Computed values

| Formula | Space group | Case | Theory | Remark | Result |
|---|---|---|---|---|---|
| Sn2GeSi | P-3m1 | - | DFT-r2SCAN | - | a 4.251 angstrom; unit-cell edge length c 14.31 angstrom; calculated density 5.016 g/cm^3; mean NN distance 2.589 angstrom; minimum interatomic distance excluding H atoms 2.549 angstrom |
| Hf5MoRu4 | P4/mmm | (110) surface, 4.5 Å film | DFT-HSE06 | doubtful: it includes the strain energy of another functional's geometry | surface energy σ 2.37 J/m^2 |
| Sn2HgBi2 | P4/mbm | - | r²SCAN+SOC | - | electronic DOS in a window of about ±0.2 eV centered on the Fermi energy 0.441 states/eV per atom |
| MgCuP | P6_3mc | (11-20) surface, 7.9 Å thin film | DFT-HSE06 | - | theoretical minimum vertical band gap 1.721 eV |
| Y6NiSb2 | P-62m | Ta_Y (11-fold site), substituted fraction x = 1/18 | DFT-HSE06 | doubtful | substitution energy E_sub 2.36 eV |
| ZrTiS4 | - | sheet | DFT-HSE06 | - | theoretical largest Eg near the Fermi energy 1.305 eV; theoretical HOMO-LUMO energy gap ΔEHL 1.305 eV |
| RuPdZnGa | F-43m | - | DFT-PBEsol | - | electronic DOS in a window of about ±0.4 eV centered on the Fermi energy 0.361 states/eV per atom |
| MgCdS2 | Pmmn | (010) surface, 15.9 Å thin film | DFT-r2SCAN | - | E_vac − E_CBM 3.70 eV |
| Y2Zr2O7 | C2/m | (010) surface, 4.7 Å thin film | DFT-PBEsol | - | theoretical minimum vertical band gap 3.341 eV |
| WMoRu5Co | Amm2 | Ga substituting for Co, 1 in 4 | DFT-r2SCAN | - | substitution energy E_sub -0.69 eV |
| rutile WO2 | P4_2/mnm | (101) surface, 7.1 Å thin film | DFT-PBEsol | - | electronic DOS in a window of about ±0.2 eV centered on the Fermi energy 0.313 states/eV per atom |
| Sc5Co4Sn | P4/mmm | (110) surface, 8.7 Å thin film | HSE12s | - | electronic DOS in a window of about ±0.2 eV centered on the Fermi energy 0.444 states/eV per atom; spin polarization around the Fermi energy -16.34 % |
| Hf5NbRu6 | Immm | (001) surface, 20.3 Å thin film | DFT-HSE06 | - | work function 4.34 eV |
| Ru2Rh3Pt4 | C2/m | (100) surface, 5.5 Å thin film | DFT-HSE06 | - | work function 5.02 eV |
| HfTa3C2As2 | P3m1 | Sn_As (next to 3 Hf and 3 Ta), substituted fraction x = 1/8 | DFT-r2SCAN | - | electronic DOS in a window of about ±0.4 eV centered on the Fermi energy 0.249 states/eV per atom |
| TiTa3RuCo7 | R3m | Cu_Ru, substituted fraction x = 1/4 | DFT-PBEsol | doubtful | net magnetic moment of the simulation cell (spin only) 3.999 Bohr magnetons |
| MgZn7Se2Te6 | Cm | Cu_Zn (site 6 of 7), substituted fraction x = 1/14 | DFT-PBEsol | doubtful: it relaxed to a cell whose proportions differ from the given one's by over 8% | theoretical largest Eg near the Fermi energy 1.028 eV; theoretical HOMO-LUMO energy gap ΔEHL 0.000 eV |
| YZnSn | P6_3/mmc | La_Y (next to 6 Zn), substituted fraction x = 1/12 | rev-vdW-DF2 | - | electronic DOS in a window of about ±0.4 eV centered on the Fermi energy 0.214 states/eV per atom |
| Sn5Te7 | P-3m1 | Br_Te (site 1 of 4), substituted fraction x = 1/21 | DFT-r2SCAN | - | electronic DOS in a window of about ±0.4 eV centered on the Fermi energy 0.485 states/eV per atom |
| Ir2CoGa4 | R-3m | - | HSE03 | - | electronic DOS in a window of about ±0.4 eV centered on the Fermi energy 0.423 states/eV per atom |
| Cs2MoO2S2 | C2/c | (001) surface, 4.4 Å thin film | DFT-HSE06 | - | surface energy σ 0.10 J/m^2 |
| CaSi2O5 | P-1 | Ga_Si (site 5 of 5), substituted fraction x = 1/8 | SCAN+rVV10 | doubtful: it includes the strain energy of another functional's geometry | substitution energy E_sub 5.27 eV |
| Ti5Sb | Cmmm | (010) surface, 19.5 Å film | DFT-r2SCAN | - | electronic DOS in a window of about ±0.2 eV centered on the Fermi energy 1.286 states/eV per atom |
| Ga2AlBAs4 | Cm | - | r²SCAN+rVV10 | - | ΔEf -0.28 eV per atom |